{"formula": "germanium", "sg": "No. 227", "case": "interstitial chlorine atom at a 30° Shockley partial dislocation, Burgers vector 1/6⟨112⟩, line along ⟨110⟩, glide plane (111), core structure: glide set, with its core atoms paired along the line, one defect per 16.1 Å of line", "xc": "r²SCAN", "shortest interatomic distance to Cl at the core in charge state -1 [Å]": 2.71, "Löwdin Q(Cl), core site, charge state -1 [e]": -0.39, "lowest-energy site to core center distance (q = -1) [Å]": 0.1, "excess Voronoi volume, in the undecorated dislocation core, of the lowest-energy site for defect charge -1 [%]": 3.5}
{"formula": "iridium", "sg": "No. 225", "case": "Cl interstitial at the 60° 1/2⟨110⟩ dislocation, Burgers vector b = 1/2⟨110⟩, ξ = ⟨110⟩, glide on (111), linear defect density of 1 per 8.1 Å", "xc": "PBEsol", "distance between Cl and its closest neighboring atom at the core [Å]": 2.3, "q_Löwdin(Cl) at the dislocation core [e]": 0.11, "core-centre distance of the minimum-energy site [Å]": 6.0, "percentage excess in Voronoi volume at its preferred site in the pristine core [%]": 5.1}